* monoclinic Ga3La (001) in C2/m, no. 12, 13.9-Å-thick slab: r²SCAN+SOC DOS within ~0.2 eV of E_F 0.320 states/eV per atom
* cubic Ga12Mn (001) in Im-3, no. 204, 7.5-Å-thick slab: PBEsol (remark: doubtful) DOS within ~0.2 eV of E_F 0.469 states/eV per atom
* monoclinic Nb3HfC2N2 (010) in Cm, no. 8, 6.1-Å-thick slab: r²SCAN+SOC (remark: doubtful: the cells may differ in a second way, such as a distortion that only some of them made, so their differences needn't come from the stated change) DOS within ~0.2 eV of E_F 0.387 states/eV per atom
* InPt2Sc, (110)-oriented film, thickness ≈ 7 Å, Sn substituted for the outermost In: optB86b-vdW (remark: doubtful) DOS within ~0.2 eV of E_F 0.469 states/eV per atom
* monoclinic AgSeO3 in P2_1/m, no. 11, nanosheet, number of layers: 1: r²SCAN+D3(BJ) DOS within ~0.2 eV of E_F 0.558 states/eV per atom
* rhombohedral Pt2V3Nb3 (10-10) in R32, no. 155, 4.0-Å-thick slab: r2SCAN DOS within ~0.2 eV of E_F 1.020 states/eV per atom
* Sr2Ni3 in P-3m1, (10-10) surface, 3.5 Å film: PBEsol DOS within ~0.2 eV of E_F 1.084 states/eV per atom, DOS spin polarization near E_F -32.23 %, largest local magnetic moment (spin contribution) 0.453 μB
* tetragonal Ag8As (100) in I4/mmm, no. 139, 8.7-Å-thick slab: HSE06 DOS within ~0.2 eV of E_F 0.302 states/eV per atom
* tetragonal Cr2As (100) in P4/nmm, no. 129, 5.2-Å-thick slab: PBEsol+SOC (remark: doubtful) DOS within ~0.2 eV of E_F 0.839 states/eV per atom, largest local magnetic moment (spin contribution) 2.905 μB, magnitude of the largest atomic orbital magnetic moment 0.012 μB
* orthorhombic AuPt in Cmmm, no. 65: r²SCAN+SOC DOS within ~0.2 eV of E_F 0.539 states/eV per atom, average Fermi velocity 6.650 10⁵ m/s
* MgScAu2Si2 in P-6m2, (11-20) surface, 4.2 Å film: PBEsol DOS within ~0.2 eV of E_F 0.667 states/eV per atom
* ZrNbSn in I4/mmm: HSE06 DOS within ~0.2 eV of E_F 0.416 states/eV per atom
* monoclinic Pt5Rh2Mo2 in C2/m, no. 12: HSE12s DOS within ~0.2 eV of E_F 0.633 states/eV per atom
* tetragonal AlCuPt2 (100) in I4/mmm, no. 139, 6.0-Å-thick slab: LDA DOS within ~0.2 eV of E_F 0.373 states/eV per atom
* Mo11V, (001)-oriented film, approx. thickness: 13 Å, orientation: {110} (parent cubic basis): optB88-vdW DOS within ~0.2 eV of E_F 0.725 states/eV per atom
* tetragonal Pd2TiZr (110) in P4/mmm, no. 123, 13.0-Å-thick slab: HSE06 DOS within ~0.2 eV of E_F 0.700 states/eV per atom
* Hf3ZrCN2 in R3m, (11-20) surface, 6.4 Å film: PBEsol DOS within ~0.2 eV of E_F 0.642 states/eV per atom
* IrAu8 in I4/mmm, (110) surface, 12.2 Å film: r2SCAN DOS within ~0.2 eV of E_F 0.486 states/eV per atom
* tetragonal InPt2Np2 (100) in P4/mbm, no. 127, 7.6-Å-thick slab: r2SCAN (remark: not the ground state) DOS within ~0.2 eV of E_F 0.720 states/eV per atom, DOS spin polarization near E_F 43.50 %, largest local magnetic moment (spin contribution) 4.038 μB
* orthorhombic Ga3Mn2Ti (100) in Cmmm, no. 65, 3.8-Å-thick slab: PBEsol (remark: doubtful) DOS within ~0.2 eV of E_F 0.667 states/eV per atom, DOS spin polarization near E_F 24.13 %, largest local magnetic moment (spin contribution) 2.555 μB
* tetragonal Sn2AgPdLa (100) in P4/nmm, no. 129, 6.8-Å-thick slab: r2SCAN DOS within ~0.2 eV of E_F 0.742 states/eV per atom
* GaCuNiRh, (110)-oriented film, thickness ≈ 8 Å: LDA (remark: doubtful) DOS within ~0.2 eV of E_F 0.741 states/eV per atom
* orthorhombic Pt3Sb2 (110) in Ibam, no. 72, 16.7-Å-thick slab: PBEsol DOS within ~0.2 eV of E_F 0.401 states/eV per atom
* Y3FeAl3Sn2 in P-62m, (10-10) surface, 18.6 Å film: HSEsol DOS within ~0.2 eV of E_F 0.246 states/eV per atom
* TiNbGe in P-62m, (10-10) surface, 11.9 Å film: r2SCAN DOS within ~0.2 eV of E_F 0.759 states/eV per atom
* monoclinic Pt2Co5 in C2/m, no. 12: N12 DOS within ~0.2 eV of E_F 1.077 states/eV per atom, DOS spin polarization near E_F -69.82 %, largest local magnetic moment (spin contribution) 1.660 μB
* Au4Cu4Sn in I4/m, (001) surface, 6.5 Å film: r2SCAN (remark: doubtful) DOS within ~0.2 eV of E_F 0.411 states/eV per atom
* orthorhombic Pd2SrSb (010) in Pnma, no. 62, 10.6-Å-thick slab: PBEsol DOS within ~0.2 eV of E_F 0.341 states/eV per atom
* cubic Ni6Sc2B in Fm-3m, no. 225: HSE06 DOS within ~0.2 eV of E_F 0.642 states/eV per atom
* orthorhombic PtIr5 in Cmmm, no. 65: MS0 DOS within ~0.2 eV of E_F 0.961 states/eV per atom
* monoclinic CoTa2Si2 in C2/m, no. 12: PBEsol DOS within ~0.2 eV of E_F 0.495 states/eV per atom, shear modulus (VRH average) 117.4 GPa, E_VRH 301.9 GPa, Hill-averaged Poisson ratio 0.285, polycrystalline longitudinal elastic wave velocity v_l 5.835 km/s, aggregate shear-wave velocity V_S 3.197 km/s
* cubic InPdPtZr (110) in F-43m, no. 216, 4.6-Å-thick slab: r²SCAN+SOC DOS within ~0.2 eV of E_F 0.766 states/eV per atom